Computed values

OsAl (Pm-3m, No. 221), Ag solute, rich limits set by the pure elements or spontaneous vacancies, ignoring other compounds by optB86b-vdW on r2SCAN geometries (remark: the same calculation in r2SCAN missed its lab check; this route is in doubt) -> equilibrium activation energy Q for diffusion via Os vacancies in the Os-rich limit, measured from its lowest-energy site 4.08 eV, equilibrium activation energy Q for diffusion via Al vacancies in the Os-rich limit, measured from its lowest-energy site 6.83 eV, equilibrium activation energy Q for diffusion via Os vacancies in the Al-rich limit, measured from its lowest-energy site 3.34 eV, equilibrium activation energy Q for diffusion via Al vacancies in the Al-rich limit, measured from its lowest-energy site 9.04 eV